Calculated properties

compound, system, theory, remark, length of the shortest oxygen–hafnium bond [Å], distance from O to its farthest bonded Hf neighbor [Å], O–C bond length to the adsorbate [Å]
bare (-111) surface of monoclinic HfO2, "surface O atom (bonded to 2 Hf, and to C of the adsorbate; level with the adsorbate-free surface's top heavy atom) beside intact adsorbed EtCOOH, surface concentration Γ = 0.76 nm⁻²", r²SCAN+rVV10, "at best metastable, as a reacted form is lower; a bond of the surface opens", 2.14, 2.19, 1.42